{"compound": "freestanding (-111)-oriented monoclinic HfO₂ (P21/c) thin film with a thickness of 6 cation layers", "system": "2 Hf of the outermost cation layer replaced by Lu, with 1 O vacancy, per 44 Å² cell, no adsorbates", "method": "PBEsol on r2SCAN+rVV10 geometries", "remark": "the same calculation in r2SCAN+rVV10 missed its lab check", "segregation energy from the film's middle (negative if favorable) [eV per Lu]": -0.860}